Within HSE06 on r2SCAN+rVV10 geometries, a polar o-phase (Pca21) HfO₂ (011) film with 8 layers of metal ions and vacuum on both sides (bulk polarization along c, pristine surfaces) (remark: not checked against measurements) is found to have an energy of the crystal that it was cut from relative to the bulk monoclinic (P21/c) phase of 72.4 meV per cation.
Within r2SCAN molecular dynamics, one impact of a neutral 25 eV Ar atom on TiN(111), with a full layer of NH in the places of the next N (0° incidence, line of flight 1.44 Å from a H atom sitting 1.0 Å above the top and 1.54 Å from another H atom sitting 1.0 Å above the top, T_slab = 0 K, depths below the topmost host atom (negative above)) (remark: one trajectory, not a mean) is found to have a kinetic energy of the slab (at 1.2 fs) of 0.00 eV, a kinetic energy of the slab (at 7.1 fs) of 0.00 eV, a kinetic energy of the slab (at 13 fs) of 0.02 eV, a kinetic energy of the slab (at 19 fs) of 0.47 eV, a kinetic energy of the slab (at 26.6 fs) of 2.29 eV and a kinetic energy of the slab (at 36.8 fs) of 4.86 eV.
Within LAK with a full core hole on r2SCAN geometries, an O atom (neighbours Ga at 1.81 Å (which has 4 O), Zn at 1.88 Å (3 O), Zn at 1.96 Å (4 O)) in a-Ga-Zn-O (cation ratio Ga:Zn = 5:1) (defect-free, melt-quenched sample 6, broadened by 1 eV, energy scale aligned to the experimental peak of ZnO) (remark: not checked against measurements; a learned potential made the glass) is found to have a peak cross-section of the O K-edge absorption (1st of 4 peaks) of 0.86 Mb, a peak cross-section of the O K-edge absorption (2nd of 4 peaks) of 1.11 Mb, a peak cross-section of the O K-edge absorption (3rd of 4 peaks) of 0.69 Mb and a peak cross-section of the O K-edge absorption (4th of 4 peaks) of 0.37 Mb.
V_O–2F complex near the interface of a-HfO₂ on a-InGaZn₄O₇ (in the amorphous HfO₂, 1.0 Å away from interface 1) was studied in HSE06 (remark: one site in one model; the defect moves or rebonds away from this site; a lower structure may be missing; not checked against measurements), where its binding energy (positive if bound) relative to 2 separate atoms of interstitial F 4.1 Å into the amorphous HfO2 (Fermi level at the VBM of amorphous InGaZn4O7) equals 0.18 eV and its binding energy (positive if bound) relative to 2 separate atoms of interstitial F 4.1 Å into the amorphous HfO2 (Fermi level at mid-gap of amorphous InGaZn4O7) equals 0.18 eV.
Within r²SCAN, the point defect Ir_Ta in N₅Ta₄ [No. 87] (remark: not checked against measurements) is found to have a solution energy (against bulk Ir and bulk Ta) of 5.40 eV.
Within PBEsol on HSE06 geometries, Sc on Al's site next to Si on Al's site in wurtzite AlN [P63mc] (charge 0, spin 1/2, about C1 symmetry, nucleus: Al with 4 N at 1.87 to 1.90 Å, 5.32 Å from the atom with the most spin) (remark: the isotropic part lacks core polarization) is found to have an isotropic ²⁷Al hyperfine coupling a of 42.6 MHz and an axial ²⁷Al hyperfine coupling b (A∥ = a + 2b) of 0.92 MHz.
Within r2SCAN-D4/SMD//B3LYP-D4, the Si–Ge bond-breaking reaction in the etching of SiGe by aqueous OH⁻ with N(CH₃)₄⁺, modeled by the SiH(OH)₂-GeH₃ cluster (3 more waters included explicitly, 1 mol dm⁻³ etchant with its components already associated, proceeds associatively) (remark: this method missed its lab check; in ωB97M-V/SMD it lies below a neighboring minimum, so is no barrier from that side) is found to have a Gibbs energy of the second transition state relative to the separated reactants (Si-Ge breaks, 25 °C) of -5.2 kJ/mol.
An In atom (bonded to 5 O; 3.95 Å from the defect) (the higher in coupling of 2 such) at an O vacancy (charge +2; the missing O was bonded to 4 In; nearest metals In at 2.1 Å, In at 2.4 Å, In at 2.4 Å, In at 2.7 Å and In at 3.6 Å) in amorphous In-Ga-Zn-O (In:Ga:Zn = 10:1:1) was studied in r²SCAN (remark: such values missed their lab check, which had only other elements; a learned potential made the glass), where its quadrupole coupling C_Q of ¹¹⁵In equals 192 MHz and its field-gradient asymmetry η equals 0.72.
Within r2SCAN+rVV10, a surface Si atom (bonded to 3 Si, and to V of the adsorbate; 0.1 Å above the adsorbate-free surface's top heavy atom) beside the adsorbed product of the step Si-H* + V(NMe2)4 → Si-V(NMe2)3* + HNMe2 on H–Si(100)(2×1) with one Si–H bond per dimer atom (adsorbed at an areal density of 0.85/nm²) (remark: the product may have lower forms) is found to have a shortest bond length Si-Si of 2.37 Å, a longest bond length Si-Si of 2.41 Å and a bond length Si-V (to the adsorbate) of 2.55 Å.
An H on metal at an O vacancy holding one H (charge -1; with two electrons trapped on metals) in a-Ga-Zn-O (cation ratio Ga:Zn = 1:5) was studied in HSE06 on r2SCAN geometries (remark: such values missed their lab check, which had only other elements; a learned potential made the glass; some sites may ionize in a larger cell; some sites aren't minima in HSE06; most sites are probably less stable than at charge +1), where its size of the quadrupole coupling C_Q of ²H (mean over the 6 sites where it's bonded to 3 Zn) equals 0.044 MHz.
The point defect Ti_Si in palladium silicide [No. 189] (lowest-energy inequivalent site) was studied in PBEsol on r2SCAN geometries (remark: not checked against measurements), where its solution energy (against bulk Ti and bulk Si) equals 0.80 eV.
aluminum vacancy near the Al₂O₃/Al₀.₂₅Ga₀.₇₅N(0001) interface (0.8 Å into the Al₀.₂₅Ga₀.₇₅N from interface 1 (Ga-face (0001) Al₀.₂₅Ga₀.₇₅N against Al₂O₃), site bonded to 3 N + 1 O) was studied in TASK (remark: one site in one model; a metastable level in HSE06; includes a wider rearrangement of the stack; not converged with the cell's size; the same calculation in HSE06 missed its lab check), where its transition level above valence band of Al0.25Ga0.75N (+2/-1) equals 1.32 eV.
the reaction SiIN(CH3)2* → N(CH3)2* + SiI* on Si-terminated Mo5Si3(110) was studied in harmonic transition-state theory on RPBE//rev-vdW-DF2, where its log10 of the forward rate constant in s⁻¹ (200 °C) equals 1.8, its log10 of the forward rate constant in s⁻¹ (300 °C) equals 3.6, its log10 of the forward rate constant in s⁻¹ (400 °C) equals 4.8 and its log10 of the backward rate constant in s⁻¹ (300 °C, per site at unit coverages) equals 2.5.
Within LC-ωPBE-D3(BJ)/SMD//B3LYP-D4, the aqueous cleavage of the Si-O bond of Si(CH2Cl)(CH3)2-OSiH3 (a cluster model of a silylated oxide or low-k film) by HF (3 further explicit waters, etchant at 1 mol/L, associative path) (remark: this method missed its lab check) is found to have a Gibbs energy barrier at 25 °C (largest rise from the reactants or any minimum reached first) of 104.6 kJ/mol and a log10 of the Eyring rate per bond in s⁻¹ (25 °C, 1 mol/L of etchant) of -5.5.
Within PBEsol, the Ti adatom on TiSi₂(110) (C49 structure, Si-terminated) (outermost atoms shifted to the lowest-energy configuration found without enlarging the as-cut cell) (remark: the same calculation in r2SCAN missed its lab check on pure metals' adatoms; its lowest form is Si vacancy plus Ti on Si's site plus 2 × Si adatom; a lower path may exist; a lower form of the defect may exist; may not be converged with the cell's size; may include the magnetism of the slab's underside; uses lower magnetic states in which it wasn't relaxed; this form of the face wouldn't be stable in equilibrium) is found to have a migration barrier counted from the lowest metastable state on its path (across [001]) of 2.34 eV and a saddle-point energy relative to the unreconstructed defect (across [001]) of 2.06 eV.
Within r2SCAN+rVV10, a polar o-phase (Pca21) HfO₂ (100) film with 6 layers of metal ions and vacuum on both sides (1×2 surface supercell, polar axis c, bare, 1 Ce on the Hf sublattice per 51 Å² cell, dopants in the middle layers) (remark: not checked against measurements) is found to have a solution energy (taking up fluorite CeO2 and giving off monoclinic HfO2) of 0.680 eV per Ce and a magnitude of the change on doping in the vacuum-level step of 0.10 eV.
Within HISS, V_O near the a-HfO₂/a-Al₂O₃ interface (3-coordinated site (all Hf) in amorphous HfO₂, 3.0 Å away from interface 1) (remark: one site in one model; not converged with the cell's size; a lower structure may be missing; the same calculation in HSE06 missed its lab check) is found to have an effective correlation energy U (charge +1) of -0.33 eV.
Within RPBE, Ru-site Mg at the commensurate RuAl(110)/TiN(111) heterointerface, Ti-terminated on the TiN side (one impurity atom per 1.64 nm², near-coincidence match of 13:21 surface cells, in-plane rotation 11.3°, misfit accommodated by straining TiN 1.7% and -1.2%) (remark: not checked against measurements; an idealized interface, with no sites tried inside the TiN) is found to have a segregation energy from a substitutional site in bulk RuAl (negative if bound) (most stable site) of -0.07 eV.
The band of the bend of OH bonded to Si (mixed with the motion of the slab's own bonds; the higher in wavenumber of 2 such; one mode per cell) at the reacting site before the step O-H* + Si2Cl6 → O-Si(SiCl3)Cl2* + HCl (SiCl3 = trichlorosilyl) on a-SiO₂ terminated by OH at an areal density of 4.1 nm⁻² (A_cell = 1.5 nm²) was studied in PBEsol (remark: not checked against measurements; one small patch, and a learned potential made the glass; less sure, as it couples to atoms that were held), where its infrared intensity (per cell, field normal to the surface) equals 76 km/mol.
Within r2SCAN+rVV10, the reaction P-O + HBr → P-Br + H-O of one molecule with one P-O bond in phosphosilicate glass (PSG) with P:Si = 1:8 (Si₃₂P₄O₇₄ model) (one representative 1.55 Å P–O bond in a 152° P–O–Si linkage, with 4 O ligands on the attacked P and 1 P and 1 Si on the leaving O) (remark: the glass is a bond-switching model; rough, as the saddle's unstable mode wasn't resolved) is found to have a zero-point correction to the transition-state energy (relative to the free gas and the empty glass) of 0.11 eV.
An In atom (bonded to 6 O; 3.59 Å from the defect) at an O vacancy (charge +2; the missing O was bonded to 4 Zn; nearest metals Zn at 2.2 Å, Zn at 2.2 Å, Zn at 2.3 Å, Zn at 2.6 Å and In at 2.9 Å) in a-In-Zn-O (cation ratio In:Zn = 1:5) was studied in r²SCAN (remark: such values missed their lab check, which had only other elements; a learned potential made the glass), where its quadrupole coupling C_Q of ¹¹⁵In equals -113 MHz and its field-gradient asymmetry η equals 0.39.
An O atom (in C4H13N2OZr; bonded to H and Zr; accepting an H bond from O) of the adsorbed product of the step O-Zr(NMe2)3* + H2O → O-Zr(NMe2)2(OH)* + HNMe2 (earlier: Zr(NMe2)4 binds at O-H and loses NMe2 as HNMe2) on InGaZnO₄ (amorphous, 6.9 surface OH per nm²) (adsorbed at an areal density of 0.86/nm²) was studied in PBEsol ΔSCF on r2SCAN+rVV10 geometries (remark: its lab check passed, but had no case like this; one small patch, and a learned potential made the glass; the surface is metastable, as it has a lower form; the product may have lower forms), where its core-level O 1s binding energy (from the vacuum level of the adsorbate-free surface, calibrated to one measured line) equals 535.99 eV and its core-level O 1s binding-energy shift (relative to the substrate's own line) equals 1.34 eV.
The La_Zr–Ta_Zr center in monoclinic zirconium dioxide (charge +1, spin 1/2, about C1 symmetry, nucleus: Zr with 7 O at 2.01 to 2.71 Å, 2.71 Å from the atom with the most spin) was studied in PBEsol on HSE06 geometries (remark: hardly checked against measurements for such a metal; a lower, rearranged state exists; the isotropic part is numerically unsure by about 3 MHz; the isotropic part lacks core polarization), where its isotropic ⁹¹Zr hyperfine coupling a equals 5.29 MHz.
Na on In's site in zinc-blende InP [F-43m] (charge -1, spin 1/2, about C3v symmetry, nucleus: P with 3 In at 2.55 to 2.56 Å and 1 Na at 2.79 Å, with the most spin) was studied in DD-PBE0 on HSE06 geometries, where its net spin on the atom (in its Voronoi cell) equals 0.570 electrons.
A Si atom (in Cl3Si; bonded to 3 Cl, and to O of the surface) of the adsorbed product of the step Si2Cl6 → SiCl3* + SiCl3* (SiCl3 = trichlorosilyl) on bare wurtzite ZnO(10-10) (coverage 0.75 per nm²) was studied in HSE06 ΔSCF on r2SCAN+rVV10 geometries (remark: its lab check passed, but had no case like this; the product may have lower forms), where its core-level Si 2p3/2 binding energy (from the vacuum level of the adsorbate-free surface, calibrated to one measured line) equals 108.77 eV.
the gas-phase ligand exchange Rh(Me-amd)(CO)2 + Al(CH3)3 → Rh(CH3)(CO)2 + Al(Me-amd)(CH3)2 (Me-amd: N,N'-dimethylacetamidinate) was studied in transition-state theory with Eckart tunneling on r2SCAN-D4//ωB97X-D3(BJ) (remark: not checked against measurements; one step's saddle wasn't found in DFT; overstated, as the saddle lies below the reactants; the pair may be trapped as a complex), where its log10 of the rate constant in cm³ molecule⁻¹ s⁻¹ (100 °C, high-pressure limit) equals -9.9, its log10 of the rate constant in cm³ molecule⁻¹ s⁻¹ (200 °C, high-pressure limit) equals -10.9, its log10 of the rate constant in cm³ molecule⁻¹ s⁻¹ (300 °C, high-pressure limit) equals -11.7 and its log10 of the rate constant in cm³ molecule⁻¹ s⁻¹ (400 °C, high-pressure limit) equals -12.2.
an intermediate in the gas-phase ligand metathesis Mo(CH₃)₂Cl₂ + Al(CH₃)₃ → Mo(CH₃)₃Cl + Al(CH₃)₂Cl (spin triplet, original bonds retained alongside the new ones) was studied in PBE0-D3(BJ)//ωB97X-D3(BJ) (remark: not checked against measurements), where its enthalpy at 298 K relative to the separated reactants equals -79.5 kJ/mol.
Within r²SCAN, an In atom (bonded to 6 O; 3.96 Å from the defect) at an O vacancy (charge +2; the missing O was bonded to 1 In and 2 Ga; nearest metals Ga at 2.1 Å, In at 2.2 Å, Ga at 2.6 Å, Ga at 2.8 Å and In at 3.6 Å) in a-In-Ga-O (cation ratio In:Ga = 2:1) (remark: not checked against measurements; a learned potential made the glass; includes a lasting rearrangement of the glass; without the cell's charged background, about 0.2 eV higher per unit of positive charge; with the core hole its sign may differ) is found to have an initial-state In 1s binding-energy shift (relative to its element's mean in the defect-free film) of -0.17 eV and an initial-state In 1s binding-energy shift (relative to the same atom without the defect) of 0.08 eV.
the reactant complex for oxidative addition of HF to Rh(acac)(CO) in the gas phase, giving RhH(acac)F(CO) (singlet; acac: acetylacetonate) was studied in ωB97X-D3(BJ), where its F-H distance (bond that the reaction breaks) equals 0.96 Å, its F-H Mayer bond order (bond that the reaction breaks) equals 0.88, its Rh-F distance (bond that the reaction forms) equals 2.25 Å, its Rh-F Mayer bond order (bond that the reaction forms) equals 0.26, its Rh-H distance (bond that the reaction forms) equals 2.34 Å and its Rh-H Mayer bond order (bond that the reaction forms) equals 0.00.
Within HSE06, the point defect Ni_Si in zinc-blende silicon carbide (3C polytype, charge +1, spin 1/2, about C3v symmetry, nucleus: Si with 4 C at 1.88 to 1.89 Å, 3.07 Å from the atom with the most spin, mean of 3 alike) (remark: the isotropic part lacks core polarization) is found to have an isotropic ²⁹Si hyperfine coupling a of 11.6 MHz and an axial ²⁹Si hyperfine coupling b (A∥ = a + 2b) of 0.21 MHz.
Within HSE06 ΔSCF on r2SCAN+rVV10 geometries, a Si atom (in Cl4Si2; bonded to 3 Cl and Si) of the adsorbed product of the step O-H* + O-Si(SiCl3)Cl2* → (O)2Si(SiCl3)Cl* + HCl (earlier: Si2Cl6 binds at O-H and loses Cl as HCl; SiCl3 = trichlorosilyl) on hydroxylated α-Al₂O₃(0001) slab carrying 15.3 bridging OH groups per square nanometer of surface (adsorbed at an areal density of 0.73/nm²) (remark: not checked against measurements; the product may have lower forms) is found to have a core-level Si 2p3/2 binding-energy shift (relative to Si bonded to 3 Cl and Si in gaseous Si2Cl6) of -2.13 eV.
Within HSE06 on r2SCAN geometries, an In atom (bonded to 6 O; 3.69 Å from the defect) at interstitial H (charge +1; as a hydroxyl; nearest metals In at 2.6 Å, Ga at 2.6 Å, In at 2.7 Å, In at 3.1 Å and In at 3.2 Å) in amorphous In-Ga-Zn oxide (In:Ga:Zn = 2:1:3) (remark: such values missed their lab check, which had only other elements; a learned potential made the glass; includes a lasting rearrangement of the glass) is found to have a quadrupole coupling C_Q of ¹¹⁵In of 137 MHz.